TaN(111)/Rh(111) contact (N-terminated rock-salt TaN, fcc Rh), bottom layer named first, 3:4 surface-cell coincidence, residual strain ≤ 0.1%, close-packed rows at 30° to those of the preceding crystal by r²SCAN (remark: an idealized interface; a lower structure may exist) → net Bader charge per unit area on the bottom TaN layer -2.0 e/nm², Bader charge transfer per unit area, top Rh (positive when this Rh donates electrons) 2.0 e/nm²
Ta-terminated rock-salt TaN(111) / C54 TiSi2(001) junction, bottom layer first, surface-cell ratio 7:3, at most 0.3% strain, each crystal's close-packed direction rotated by 18° relative to that of the one below, lattice parameters ordered a < b < c by r²SCAN (remark: an idealized interface) → net Bader charge per unit area on the bottom TaN layer 2.3 e/nm², net charge per unit area of the upper TiSi$_{2}$ from Bader analysis -2.3 e/nm²
N-terminated rock-salt TaN(111) / bcc W(110) junction, bottom layer named first, 5:6 surface-cell coincidence, residual strain ≤ 1%, close-packed rows at 19° to those of the preceding crystal by r²SCAN (remark: an idealized interface) → net Bader charge per unit area on the bottom TaN layer -6.4 e/nm², Bader charge transfer per unit area, top W (positive when this W donates electrons) 6.4 e/nm²